{"compound": "H2O2/F⁻ oxidation of the Ge-H bond in the SiGe cluster model GeH(SiH3)2-H, in water", "system": "one-step oxidation mechanism, with 3 additional explicit waters, etchant as a preformed complex at 1 M", "method": "ωB97M-V/SMD//B3LYP-D4", "remark": "this method missed its lab check; B3LYP-D4 and ωB97M-V disagree, so the saddle may be misplaced; probably too high, as this functional overestimates saddles with a long O-O bond; ωB97M-V's barriers for Ge and SiGe are far above those from measured etch rates", "gas-phase electronic contribution to ΔG‡ at 25 °C [kJ mol⁻¹]": 114.5, "continuum solvation contribution to the Gibbs energy of activation at 25 °C [kJ mol⁻¹]": 10.2, "ΔZPVE term in ΔG‡ (25 °C) [kJ mol⁻¹]": -8.5, "thermal enthalpy part of the Gibbs energy barrier at 25 °C [kJ mol⁻¹]": 3.6, "contribution of the entropy of activation to ΔG‡ at 25 °C (−TΔS‡) [kJ mol⁻¹]": 42.3}
{"compound": "reaction Ni(tmeda)Cl2* → Ni(tmeda)Cl* + Cl* on Al/Ni-terminated NiAl(110) precovered with 21.9 Ni per nm²", "system": "1.64 nm² cell, tmeda: tetramethylethylenediamine", "method": "r2SCAN+rVV10//rev-vdW-DF2", "remark": "the same calculation in rev-vdW-DF2 missed its lab check on clean surfaces' barriers; may include the slab's own magnetism; may be bound too weakly, as this method favours another spin; further bonds break past the saddle", "apparent activation energy relative to the gas-phase reactant [eV]": -2.39, "ΔEa,app (covered − clean), with gas-phase reference states [eV]": -1.20}
{"compound": "OH-terminated α-quartz SiO2(0001) (geminal silanols, 9.7 OH/nm²)", "system": "etch step (*O)2SiF(OH) + HF(g) + H2O(g) → (*O)2SiF2 + H2O(g) + H2O(g) (HF replacing OH, with H2O as the proton's relay), periodic slab with a lateral area of 1.44 nm²", "method": "rev-vdW-DF2//r2SCAN+rVV10", "remark": "r2SCAN+rVV10 missed its lab check on barriers", "activation energy from the adsorbed state [eV]": 0.85, "transition-state energy minus the sum of the isolated reactant energies [eV]": -0.18, "reverse barrier height measured from the adsorbed product state [eV]": 0.76, "overall activation barrier including desorption (largest uphill energy difference from any state to a later one) [eV]": 1.16}
{"compound": "substitutional Ru on an Si site at the coincidence interface between tetragonal MoSi2(110) and Si-terminated cubic 3C-SiC(111)", "system": "lowest-energy site, one solute atom per 0.71 nm², 4:9 surface unit cell match, twist angle 0.1°, SiC strain -2% and -2.3%", "method": "r2SCAN", "remark": "an idealized interface, with no sites tried inside the SiC; may not be fully relaxed", "nearest Si neighbor distance of the Ru solute [Å]": 2.35, "nearest Mo neighbor distance of the Ru solute [Å]": 2.47, "net atomic charge of the Ru solute (Bader) [e]": -0.72, "magnetic moment of the Ru solute (Hirshfeld) [μ_B]": 0.00, "Voronoi volume VV of solute Ru [Å^3]": 14.5}
{"compound": "hexagonal boron nitride", "system": "Al–Be defect pair (Al_B–Be_B), at the measured lattice, charge -1, atom: Be with 3 N at 1.55 to 1.62 Å, part of the defect", "method": "HSE06 ΔSCF on r2SCAN geometries", "remark": "such values missed their lab check, which had only other elements", "Be 1s binding energy minus that of beryllium substituting for boron in charge state -1 [eV]": 1.07}
{"compound": "the gas-phase ligand exchange TaBr5 + Al(N(CH3)2)3 → Ta(N(CH3)2)Br4 + Al(N(CH3)2)2Br", "method": "ωB97X-D3(BJ)", "d(Ta–N) of the new bond in the first product [Å]": 1.90, "MBO(Ta–N) for the new bond in the first product": 1.37, "charge on Ta in the first product from Hirshfeld population analysis [e]": 0.55, "r(Al–Br) for the bond formed in the second product [Å]": 2.26, "Mayer bond order between the newly bonded Al and Br atoms in the second product": 1.12, "Hirshfeld (stockholder) charge on the second product's Al atom [e]": 0.54}
{"compound": "zinc-blende ZnS", "system": "interstitial Si, optimal growth conditions for doping, Si at 0 eV on a chemical-potential scale where the pure element is 0", "method": "r2SCAN with HSE06 band edges", "remark": "a lower state may be missing; not checked against measurements", "E_f(q = +1, EF = E_VBM) [eV]": 2.96, "E_f(q = 0, EF = E_VBM) [eV]": 4.76, "E_f(q = -1, EF = E_VBM) [eV]": 7.63}
{"compound": "the reaction Cu(hfac)(vtms)* → Cu(vtms)* + hfac* on Al-terminated θ-CuAl2(001) precovered with 1.6 hfac per nm²", "system": "1.83 nm² cell, hfac: hexafluoroacetylacetonate, vtms: vinyltrimethylsilane, SiC5H12", "method": "harmonic transition-state theory on r2SCAN+rVV10//rev-vdW-DF2", "remark": "the same calculation in rev-vdW-DF2 missed its lab check on clean surfaces' barriers; the layer rearranges into a higher form than its reference, and a lower one may exist; may be too fast, as any rise to the separated fragments isn't counted", "log10 of the reactive sticking coefficient at 300 °C, neglecting site blocking by the layer": 0.0}
{"compound": "the gas-phase ligand exchange Hf(CH3)3Cl + Al(CH3)3 → Hf(CH3)4 + Al(CH3)2Cl", "method": "PW6B95-D3(BJ)//ωB97X-D3(BJ)", "remark": "not checked against measurements", "enthalpy change of the reaction at 298 K [kJ mol⁻¹]": 42.7}
{"compound": "Al(CH3)2Cl on Al/Co-terminated CoAl(110) with 3.3 preadsorbed PF3 per nm²", "system": "simulation cell of 0.91 nm² in the surface plane", "method": "rev-vdW-DF2", "remark": "this method missed its lab check on clean surfaces; an adsorbate has partly split", "binding energy to the surface (negative if bound) [eV]": -1.26}
{"compound": "O vacancy with added S near the interface of HfO2/SiO2 on Si0.75Ge0.25(001) strained to Si", "system": "distance to interface 1: 0.1 Å, in the a-SiO2 that adjoins the (001)-oriented top surface of Si0.75Ge0.25 there", "method": "HSE06", "remark": "one site in one model", "net spin polarization N↑ − N↓ in charge state 0 [μ_B]": 0.00, "d_min of the S atom (bond to Si, q = 0) [Å]": 2.106, "intrinsic atomic orbital (IAO) partial charge of S in charge state 0 [e]": -0.40}
{"compound": "titanium monocarbide (TiC)", "space_group": "Fm-3m", "system": "bound N–vacancy pair, with the vacancy on the Ti site,, 5 Ti neighboring N, with off-lattice displacement of host C", "method": "r2SCAN", "net Bader charge of nitrogen [e]": -1.58, "volume of the N atom's Bader basin [Å^3]": 11.4}
{"compound": "V_O + H near the interface of a-La2O3 on a-HfO2", "system": "within non-crystalline HfO2, 0.5 Å from interface no. 1", "method": "r2SCAN", "remark": "one site in one model; not checked against measurements", "energy to release H to an interstitial site 3.5 Å into amorphous HfO2, Fermi level at the CBM of amorphous La2O3 [eV]": -0.06}
{"compound": "sixth transition state in the aqueous cleavage of the Si-N bond of Si(NH2)2F-N(SiH3)2 (a cluster model of silicon nitride) by water (helped by NH3)", "system": "3 further explicit waters, etchant at 1 mol/L, associative path; at this point: H transfer", "method": "ωB97M-V/SMD//B3LYP-D4", "WBI of the Si–N bond to the leaving group": 0.47, "IAO charge on the central Si atom [e]": 1.80, "IAO charge q(N) of the leaving atom [e]": -1.16}
{"compound": "amorphous In-Ga mixed oxide with a molar In-to-Ga ratio of 3:1", "system": "O atom (bonded to 2 In and 1 Ga at 1.84 to 2.25 Å), no defects, quench #6", "method": "r2SCAN with semicore states", "remark": "such values missed their lab check; a learned potential made the glass", "¹⁷O quadrupolar coupling constant C_Q [MHz]": 4.40}
{"compound": "zinc-blende gallium(III) arsenide", "system": "Si–vacancy defect pair (Si_Ga–V_As), charge +1, spin 1/2, about Cs symmetry, nucleus: As with 1 Si at 2.39 Å and 3 Ga at 2.48 to 2.49 Å, 2.39 Å from the atom with the most spin, mean of 2 alike", "method": "r2SCAN on HSE06 geometries", "remark": "this charge is never the stable one", "⁷⁵As nuclear quadrupole coupling constant [MHz]": 58.2, "Voronoi spin population of the atom [electrons]": 0.049}